1. a-InGaZnO4 (cooling rate 270 K/ps), O atom (neighbours Ga at 1.79 Å (which has 4 O), Zn at 1.95 Å (5 O), Zn at 1.96 Å (4 O)), undefected host, quenched structure no. 7, broadening width 1 eV, energies corrected to reproduce the experimental peak in ZnO: r2SCAN with half a core hole (remark: such values missed their lab check; a learned potential made the glass) onset of the O K-edge absorption (where the cross-section reaches 0.25 Mb) 532.09 eV, centroid of the O K-edge absorption (over 528 to 548 eV) 538.75 eV, peak energy of the O K-edge absorption (the only peak) 536.5 eV